Calculated properties

rev-vdW-DF2 with spin-orbit coupling gives a 5-layer stack of MoS2 in AbA CaC BcB CbC BcB stacking (sites lettered from the bottom, anions in capitals) (remark: not checked against measurements) an average electrostatic potential at the atoms of layer 2 relative to those of layer 1 (layers numbered from the bottom) of 71.2 mV, an average electrostatic potential at the atoms of layer 3 relative to those of layer 2 (layers numbered from the bottom) of 61.7 mV, an average electrostatic potential at the atoms of layer 4 relative to those of layer 3 (layers numbered from the bottom) of -0.4 mV and an average electrostatic potential at the atoms of layer 5 relative to those of layer 4 (layers numbered from the bottom) of -8.7 mV. LDA predicts that a 5-layer stack of WS2 in AbA BaB AcA CaC AcA stacking (stacking listed bottom to top, anions in uppercase) (remark: not checked against measurements) has an average electrostatic potential at the atoms of layer 2 relative to those of layer 1 (layers numbered from the bottom) of 12.2 mV, an average electrostatic potential at the atoms of layer 3 relative to those of layer 2 (layers numbered from the bottom) of -78.2 mV, an average electrostatic potential at the atoms of layer 4 relative to those of layer 3 (layers numbered from the bottom) of -1.2 mV and an average electrostatic potential at the atoms of layer 5 relative to those of layer 4 (layers numbered from the bottom) of -11.9 mV. HSE06 on r²SCAN+rVV10 geometries predicts that a 5-layer stack of WSe2 in AbA CaC AcA CaC AcA stacking (sites lettered from the bottom, anions in capitals) (remark: not checked against measurements) has an average electrostatic potential at the atoms of layer 2 relative to those of layer 1 (layers numbered from the bottom) of 51.1 mV, an average electrostatic potential at the atoms of layer 3 relative to those of layer 2 (layers numbered from the bottom) of 0.6 mV, an average electrostatic potential at the atoms of layer 4 relative to those of layer 3 (layers numbered from the bottom) of -0.2 mV and an average electrostatic potential at the atoms of layer 5 relative to those of layer 4 (layers numbered from the bottom) of -7.5 mV. rev-vdW-DF2 with spin-orbit coupling gives a 4-layer stack of H-MoTe2 in AbA BaB AcA CaC stacking (stacking listed bottom to top, anions in uppercase) (remark: not checked against measurements) an average electrostatic potential at the atoms of layer 2 relative to those of layer 1 (layers numbered from the bottom) of 6.5 mV, an average electrostatic potential at the atoms of layer 3 relative to those of layer 2 (layers numbered from the bottom) of -55.2 mV and an average electrostatic potential at the atoms of layer 4 relative to those of layer 3 (layers numbered from the bottom) of -10.1 mV. LDA predicts that a MoSe2 multilayer with 4 layers in AbA BaB AbA BaB registry (stacking listed bottom to top, anions in uppercase) (remark: not checked against measurements) has an average electrostatic potential at the atoms of layer 2 relative to those of layer 1 (layers numbered from the bottom) of 13.6 mV, an average electrostatic potential at the atoms of layer 3 relative to those of layer 2 (layers numbered from the bottom) of 0.0 mV and an average electrostatic potential at the atoms of layer 4 relative to those of layer 3 (layers numbered from the bottom) of -13.6 mV. optB86b-vdW gives a 3-layer stack of BN in Ab Ca Ab stacking (sites lettered from the bottom, anions in capitals) (remark: not checked against measurements) an average electrostatic potential at the atoms of layer 2 relative to those of layer 1 (layers numbered from the bottom) of -113.6 mV and an average electrostatic potential at the atoms of layer 3 relative to those of layer 2 (layers numbered from the bottom) of 113.6 mV. LDA gives a 4-layer stack of InSe in AbbA CaaC AccA CbbC stacking (sites lettered from the bottom, anions in capitals) (remark: not checked against measurements) an average electrostatic potential at the atoms of layer 2 relative to those of layer 1 (layers numbered from the bottom) of 33.7 mV, an average electrostatic potential at the atoms of layer 3 relative to those of layer 2 (layers numbered from the bottom) of 0.0 mV and an average electrostatic potential at the atoms of layer 4 relative to those of layer 3 (layers numbered from the bottom) of -33.8 mV.